DFT results

- clean Cu$_2$O(111) surface, recoil ejection of O from the surface, O sitting 1.14 Å below the top atom, 4-fold coordinated to substrate Cu, one run after a 7.456 eV kick straight out along the normal, lateral cell area 1.24 nm², 0 K: r2SCAN molecular dynamics rise of the O (at 5.78 fs) 0.54 Å, rise of the O (at 11.86 fs) 1.08 Å, rise of the O (at 17.33 fs) 1.52 Å, rise of the O (at 25.28 fs) 2.05 Å, rise of the O (at 36.19 fs) 2.57 Å, rise of the O (at 48.06 fs) 3.01 Å
- fluorinated anatase TiO2(101), with 5.2 terminal F and 5.2 bridging F per nm², recoil ejection of O from the surface, O sitting 1.99 Å below the top atom, 3-fold coordinated to substrate Ti, one run after a 11.64 eV kick straight out along the normal, lateral cell area 1.16 nm², 0 K: r2SCAN molecular dynamics rise of the O (at 61.01 fs) 3.50 Å, rise of the O (at 88.01 fs) 4.03 Å